Calculated properties

With r2SCAN, we obtain for Ga3O3N (space group R-3m, rhombohedral) a density of 6.25 g/cm³, an energy above competing phases of 46 meV/atom and a cohesive energy of 4.71 eV/atom.

Calculations on Ta2V3C4 (space group C2/m, monoclinic) with r2SCAN yield a net moment of 0.00 μB per atom.

Calculations on titanium dioxide-II (space group Pbcn, orthorhombic) with G₀W₀@r2SCAN, before the exciton yield a computed band gap by G0W0, before the exciton of 4.22 eV.

Calculations on Bi3(Se2O5)(SeO3)3F (space group P2_1, monoclinic) with HSE06 yield a computed band gap of 4.88 eV.

With r2SCAN, we obtain for the (10-12) facet of Pt2Te (space group P6_3/mmc, hexagonal) a work function of 4.51 eV.

Calculations on B4C (boron carbide) (space group Cm, monoclinic) with r2SCAN, without spin-orbit coupling, at 300 K yield a density-of-states mass of the electrons of 1.85 mₑ and a density-of-states mass of the holes of 0.64 mₑ.

Calculations on hexagonal dysprosium oxide with r2SCAN yield a depth of the self-trapped hole's level of 1.31 eV and a hole self-trapping energy of 0.34 eV.

Calculations on ordered Cd0.2Zn0.8Se0.8S0.2 (space group Imm2, orthorhombic) with r2SCAN+rVV10 yield an energy of formation of -0.82 eV per atom.

With LDA, we obtain for the (10-11) facet of Nb5Ga4 (space group P6_3/mcm, hexagonal) a surface energy of 2.39 J/m².

Calculations on InRe4C14O14I3 (space group C2/c) with r2SCAN+rVV10 yield a shear modulus of 6 GPa and a Young's modulus of 15 GPa.

With r2SCAN+rVV10, we obtain for the (100) facet of ordered In0.75Al0.25P (space group P-43m, cubic) a surface energy of 1.15 J/m².

Calculations on NiW23N48 (space group P1) with r2SCANh yield a computed band gap of 0.65 eV.